crystal  system  theory  remark  work function after adsorption [eV]
Mo(110), with half a layer of O in threefold hollows (2×1)  intact adsorbed HexSH, coverage 0.89 per nm²  r2SCAN on r2SCAN+rVV10 geometries  at best metastable, as a reacted form is lower  3.95
0.25 ML O(hcp)/Ru(0001)-(2×2)  intact adsorbed SiHMe3, coverage 0.99 per nm²  r2SCAN on r2SCAN+rVV10 geometries  at best metastable, as a reacted form is lower  4.25
bare CoSi2(111), ending in a Si-Co-Si trilayer  reacted Si2H6 (split into SiH3 (on Co) and SiH3 (on Co and Si)), coverage 0.91 per nm²  r2SCAN on r2SCAN+rVV10 geometries  other products may be lower  5.09
bare Ir(111) surface  reacted HCl (split into Cl (on Ir) and H (on Ir)), coverage 0.98 per nm²  r2SCAN on r2SCAN+rVV10 geometries  other products may be lower  5.36